DFT results

We ran r2SCAN+D3(BJ) on ordered Al$_{0.75}$In$_{0.25}$Se in #8 and found that its mean atomic volume is 25.9 Å³ per atom.
When S substituting for O (SO) in BaSrCa$_{2}$Sb$_{2}$O in #107 (substitution level 1/5) is calculated with r2SCAN, the a-axis lattice constant is 4.903 angstrom, the unit-cell parameter c is 17.54 angstrom, the mean distance between the dopant and its 5 nearest neighbours is 2.716 angstrom and the ΔV$_{atom}$/V$_{atom}$ is 2.998 %.